Simulation summary

hexagonal Y3Mg3CuAgAu (P-6, hexagonal) was studied in r²SCAN, where its minimum Mg–Cu interatomic distance equals 2.72 Å, its minimum Mg–Au interatomic distance equals 2.95 Å, its minimum Mg–Ag interatomic distance equals 2.96 Å and its minimum Y–Au interatomic distance equals 3.03 Å.